Computed values

TaMoN2 [No. 164], neutral Mo vacancy defect (VMo), 36 atoms/cell | r²SCAN | density of states within about 0.4 eV of the Fermi energy: 0.317 states/eV per atom
ScGaAl2P4 [P4/mmm], neutral P vacancy (next to 4 Al, 1 Ga and 1 Sc), under +3% of biaxial strain in the (001) plane, 32-atom cell | r²SCAN | density of states within about 0.4 eV of the Fermi energy: 0.203 states/eV per atom
Si3CGe2 [No. 156], Sb at the Ge position (SbGe) (site 1 of 2), 1 out of 8 | PBEsol | density of states within about 0.4 eV of the Fermi energy: 0.178 states/eV per atom
C15 ZrV2 | LDA | density of states within about 0.4 eV of the Fermi energy: 1.802 states/eV per atom
Ca3Ag [No. 221] | r²SCAN (remark: doubtful) | density of states within about 0.4 eV of the Fermi energy: 0.885 states/eV per atom
Sn2Mo2S7Se [P3m1] | LAK | density of states within about 0.4 eV of the Fermi energy: 0.140 states/eV per atom
ordered W0.5Mo0.5N [No. 156] | LDA | density of states within about 0.4 eV of the Fermi energy: 0.371 states/eV per atom
Ta2NbC3 [No. 164], Mo at the Ta position (MoTa), 1 out of 8 | PBEsol | density of states within about 0.4 eV of the Fermi energy: 0.331 states/eV per atom
GST124 (GeSb2Te4) [No. 166], Sn at the Ge position (SnGe), 1 out of 4 | PBEsol | density of states within about 0.4 eV of the Fermi energy: 0.468 states/eV per atom
TaPbS2 [No. 194], neutral S vacancy defect (VS), 32 atoms/cell | PBEsol (remark: doubtful) | density of states within about 0.4 eV of the Fermi energy: 0.343 states/eV per atom
MoSi2-type Hf2Cu [No. 139] | SCAN | density of states within about 0.4 eV of the Fermi energy: 0.558 states/eV per atom
FePtNi [No. 156], Ga at the Pt position (GaPt), 11.1% Ga doping | PBEsol | density of states within about 0.4 eV of the Fermi energy: 0.975 states/eV per atom | spin polarization near the Fermi level: -47.51 % | net spin magnetic moment per cell: 32.37 μB | largest local magnetic moment (spin contribution): 2.742 μB
ZrNb3C4 [No. 166], O at the C position (OC) (next to 6 Nb), 1 out of 16 | PBE | density of states within about 0.4 eV of the Fermi energy: 0.298 states/eV per atom
NbW2MoSe8 [P3m1] | PBE+D3(BJ) | density of states within about 0.4 eV of the Fermi energy: 0.219 states/eV per atom
MoGeSi [I4mm], W substituting for Mo, 20% W | rSCAN | density of states within about 0.4 eV of the Fermi energy: 0.151 states/eV per atom
ordered W0.5Mo0.5Al5 [No. 149], Zn at the Al position (ZnAl) (site 1 of 5), 10% Zn doping | PBE (remark: doubtful) | density of states within about 0.4 eV of the Fermi energy: 0.325 states/eV per atom
La2Pd2Cd [No. 127], neutral Pd self-interstitial (Pd_i), 30 atoms/cell | optB86b-vdW | density of states within about 0.4 eV of the Fermi energy: 0.603 states/eV per atom
ZrNb2CN2 [C2/m] | r²SCAN+rVV10 | density of states within about 0.4 eV of the Fermi energy: 0.345 states/eV per atom
Ti8CN7 [No. 65], P at the N position (PN) (site 1 of 3), 14.3% P doping | PBEsol | density of states within about 0.4 eV of the Fermi energy: 0.419 states/eV per atom
1T-TaS2 [P-3m1], Bi substituting for Ta, 11.1% Bi | r²SCAN+D3(BJ) (remark: doubtful: the cells may differ in a second way, such as a distortion that only some of them made, so their differences needn't come from the stated change) | density of states within about 0.4 eV of the Fermi energy: 0.298 states/eV per atom
Ta2F [No. 69], neutral F vacancy defect (VF), 36 atoms/cell | PBEsol | density of states within about 0.4 eV of the Fermi energy: 0.709 states/eV per atom
RuPt [No. 166], +1% in-plane biaxial strain, (0001)-oriented (pseudocubic {111}) | r²SCAN | density of states within about 0.4 eV of the Fermi energy: 1.250 states/eV per atom
PbSi2Ge3 [No. 156], neutral Ge antisite on the Pb site (GePb), 24 atoms/cell | AM05 | density of states within about 0.4 eV of the Fermi energy: 0.144 states/eV per atom
L12 trinickel silicide, Co at the Ni position (CoNi), 1 out of 24 | PBEsol (remark: doubtful) | density of states within about 0.4 eV of the Fermi energy: 0.558 states/eV per atom
Li3In [No. 225], Mn at the Li position (MnLi) (next to 8 Li), 1 out of 24 | PBEsol | density of states within about 0.4 eV of the Fermi energy: 0.398 states/eV per atom | spin polarization near the Fermi level: -5.48 % | net spin magnetic moment per cell: 3.331 μB | largest local magnetic moment (spin contribution): 3.652 μB
Si3C2Ge [I-4m2], Ga substituting for Si (next to 4 C), 1 in 15 | PBE | density of states within about 0.4 eV of the Fermi energy: 0.186 states/eV per atom
MgAu2PbSn2 [No. 160] | r²SCAN+SOC | density of states within about 0.4 eV of the Fermi energy: 0.384 states/eV per atom
Co4HfZrSi4 [No. 123] | r²SCAN | density of states within about 0.4 eV of the Fermi energy: 0.528 states/eV per atom
WVS3Se [P3m1], Te substituting for Se, 1 in 4 | LDA | density of states within about 0.4 eV of the Fermi energy: 0.390 states/eV per atom | spin polarization near the Fermi level: -9.49 % | net spin magnetic moment per cell: 2.316 μB | largest local magnetic moment (spin contribution): 0.485 μB
VTaC2 [No. 166] | r²SCAN | density of states within about 0.4 eV of the Fermi energy: 0.409 states/eV per atom
ordered Hf0.8Ti0.2Se2 [No. 12] | r²SCAN | density of states within about 0.4 eV of the Fermi energy: 0.108 states/eV per atom
tetratantalum hafnium pentacarbide (HfTa4C5) [No. 12], neutral C vacancy defect (VC) (next to 6 Ta), 30 atoms/cell | PBE | density of states within about 0.4 eV of the Fermi energy: 0.292 states/eV per atom